{"formula": "tetragonal YLaN2", "sg": "P4/mmm, tetragonal", "xc": "DFT (r2SCAN)", "magnetization M [μB/atom]": 0.0}
{"formula": "tetragonal Hg3Li4Sb", "sg": "I4/mmm, tetragonal", "xc": "r2SCAN+rVV10", "magnetization M [μB/atom]": 0.0}
{"formula": "cubic PdMoZr2", "sg": "Fm-3m, cubic", "xc": "DFT (r2SCAN)", "magnetization M [μB/atom]": 0.0}
{"formula": "orthorhombic Cu3Sr2O5", "sg": "Cmmm, orthorhombic", "xc": "r2SCAN+rVV10", "magnetization M [μB/atom]": 0.0}